Simulation summary

H3O⁺-assisted cleavage of the Si–N bond by HF in water for the Si(CH3)3-NHSiH3 cluster model of SiCN, direct reaction with 1 M pre-associated etchant without forming an adduct, 3 extra explicit solvent waters by ωB97M-V/SMD//B3LYP-D4 (remark: this method missed its lab check; the change with temperature is unreliable; ωB97M-V's Si-N barriers are far below those from measured etch rates) -> Gibbs free energy of activation ΔG‡ at 80 °C for the greatest climb from the reactants or any previously reached minimum 28.6 kJ/mol, log10 of the Eyring rate constant per bond (s⁻¹) at 80 °C and 1 M preassociated etchant 8.6